* 4H-SiC (P63mc), C on Si's site next to Ti on Si's site, 4H polytype, charge -1, spin 1/2, on the quasi-cubic site of Si and the quasi-cubic site of Si, about C1 symmetry, nucleus: Si with 4 C at 1.83 to 1.90 Å, 3.16 Å from the atom with the most spin: r²SCAN on HSE06 geometries (remark: the isotropic part lacks core polarization) ²⁹Si isotropic hf coupling (A$_{xx}$ + A$_{yy}$ + A$_{zz}$)/3 -47.1 MHz, A$_{dip}$(²⁹Si) (A∥ = A$_{iso}$ + 2A_dip) -2.23 MHz
* beta-Si$_3$N$_4$ (P6$_3$/m), Ag at the Si position, charge -2, spin 1/2, about Cs symmetry, nucleus: Si with 4 N at 1.67 to 1.74 Å, 3.06 Å from the atom with the most spin: DD-PBE0 on HSE06 geometries (remark: the isotropic part lacks core polarization) ²⁹Si isotropic hf coupling (A$_{xx}$ + A$_{yy}$ + A$_{zz}$)/3 6.32 MHz, A$_{dip}$(²⁹Si) (A∥ = A$_{iso}$ + 2A_dip) -1.98 MHz
* diamond cubic Si (Fd$\bar{3}$m), defect pair of a substitutional S impurity and a substitutional Ga impurity, charge 0, spin 1/2, about C3v symmetry, nucleus: Si with 4 Si at 2.36 to 2.37 Å, 5.88 Å from the atom with the most spin, mean of 6 alike: DD-PBE0 on HSE06 geometries (remark: probably depends on the cell's size; the isotropic part lacks core polarization) ²⁹Si isotropic hf coupling (A$_{xx}$ + A$_{yy}$ + A$_{zz}$)/3 -18.8 MHz, A$_{dip}$(²⁹Si) (A∥ = A$_{iso}$ + 2A_dip) -0.50 MHz
* zircon-type HfSiO$_4$, defect pair of interstitial H and La at the Hf position, charge +2, spin 1, about C1 symmetry, nucleus: Si with 4 O at 1.60 to 1.65 Å, 1.65 Å from the atom with the most spin: r²SCAN on HSE06 geometries (remark: the defect's images may have set the spin's place; the isotropic part lacks core polarization) ²⁹Si isotropic hf coupling (A$_{xx}$ + A$_{yy}$ + A$_{zz}$)/3 12.0 MHz, A$_{dip}$(²⁹Si) (A∥ = A$_{iso}$ + 2A_dip) -0.36 MHz
* Si$_2$N$_2$O (Cmc2$_1$), vanadium at the Si position, charge -1, spin 1, about C1 symmetry, nucleus: Si with 1 O at 1.63 Å and 3 N at 1.67 to 1.74 Å, 3.02 Å from the atom with the most spin: DD-PBE0 on HSE06 geometries (remark: the isotropic part lacks core polarization) ²⁹Si isotropic hf coupling (A$_{xx}$ + A$_{yy}$ + A$_{zz}$)/3 -10.9 MHz, A$_{dip}$(²⁹Si) (A∥ = A$_{iso}$ + 2A_dip) -0.92 MHz
* 2H-AlN, defect pair of Ti at the Al position and Si at the Al position, charge +1, spin 1/2, about C1 symmetry, nucleus: Si with 4 N at 1.75 to 1.78 Å, part of the defect, 3.19 Å from the atom with the most spin: PBEsol on HSE06 geometries (remark: the isotropic part lacks core polarization) ²⁹Si isotropic hf coupling (A$_{xx}$ + A$_{yy}$ + A$_{zz}$)/3 -33.2 MHz, A$_{dip}$(²⁹Si) (A∥ = A$_{iso}$ + 2A_dip) -1.52 MHz
* zinc blende Si$_{0.5}$Ge$_{0.5}$ (F$\bar{4}$3m), Zn at the Si position, an ordered alloy, charge 0, spin 1, about C3v symmetry, nucleus: Si with 4 Ge at 2.37 to 2.41 Å, 2.37 Å from the atom with the most spin, mean of 3 alike: r²SCAN on HSE06 geometries (remark: probably depends on the cell's size; the isotropic part lacks core polarization) ²⁹Si isotropic hf coupling (A$_{xx}$ + A$_{yy}$ + A$_{zz}$)/3 1.31 MHz, A$_{dip}$(²⁹Si) (A∥ = A$_{iso}$ + 2A_dip) -0.57 MHz
* quartz (SiO$_2$) (P3$_2$21), Hg at the Si position, charge +1, spin 3/2, about C1 symmetry, nucleus: Si with 4 O at 1.59 to 1.67 Å, 1.67 Å from the atom with the most spin: r²SCAN on HSE06 geometries (remark: a lower, rearranged state exists; the ground state is unsure; the isotropic part lacks core polarization) ²⁹Si isotropic hf coupling (A$_{xx}$ + A$_{yy}$ + A$_{zz}$)/3 13.8 MHz, A$_{dip}$(²⁹Si) (A∥ = A$_{iso}$ + 2A_dip) -0.32 MHz